Computed values

When the reaction SiHCl3(g) → SiHCl2* + Cl* (dissociative adsorption; SiHCl2 goes to the C atom and Cl to the Si atom) at two bonded surface atoms (bare Si and bare C) on otherwise H-covered 4H-SiC(11-20) (1.07 nm² cell) is calculated with RPBE//r2SCAN+rVV10 (remark: not checked against measurements), the ΔE$_{ads}$ before reaction (negative if bound) is 0.28 eV and the reaction energy from separated reactants to product is -0.90 eV.
When gaseous AlMeCl2 (name: dichloro(methyl)aluminium) is calculated with ωB97M-V without VV10//ωB97X-D3(BJ), the total dipole moment is 2.01 D.